Computed values

Q: What does HSE06 give for tetragonal BFe3 [No. 121] (-1.5% biaxial strain in the (001) plane)?
A: The net magnetic moment μ is 1.9 μ_B/atom.

Task: estimate the SCAN+rVV10 result for orthorhombic FeIrNbNi [No. 47].
Answer: net magnetic moment μ 0.4 μ_B/atom

Task: estimate the r2SCAN result for monoclinic AmBr2 [No. 14].
Answer: net magnetic moment μ 2.3 μ_B/atom

Task: estimate the r2SCAN result for tetragonal CoFe8MnPd2 [No. 107].
Answer: net magnetic moment μ 2.4 μ_B/atom

Q: What does PBEsol+SOC give for tetragonal B4Fe4PdPt [No. 83] (spins ferromagnetic)?
A: The net magnetic moment μ is 0.7 μ_B/atom.

Q: What does HSEsol give for cubic AuCo4Ta [No. 216] (spins ferromagnetic) (remark: doubtful)?
A: The net magnetic moment μ is 1.1 μ_B/atom.

Q: What does HSE06 give for trigonal Co9FePd2 [No. 156] (on the lattice of FeCo9Ni2) (remark: doubtful: the cell isn't fully relaxed)?
A: The net magnetic moment μ is 1.8 μ_B/atom.

Q: What does r2SCAN give for monoclinic Ba2CuFeO4 [No. 12] (at 4.5 GPa)?
A: The net magnetic moment μ is 0.0 μ_B/atom.

Task: estimate the r2SCAN result for rhombohedral CrS2Sn [No. 166] (spins 120° spiral).
Answer: net magnetic moment μ 0.0 μ_B/atom

Q: What does PBEsol give for tetragonal FePt4Zn [No. 123]?
A: The net magnetic moment μ is 0.6 μ_B/atom.

Task: estimate the PBEsol result for monoclinic CoFe3Mn2 [No. 12] (+1.6% biaxial strain in the (001) plane) (remark: doubtful).
Answer: net magnetic moment μ 0.2 μ_B/atom

Q: What does r2SCAN-L give for monoclinic AuCrPd3 [No. 15] (spins alternating (001) planes)?
A: The net magnetic moment μ is 0.0 μ_B/atom.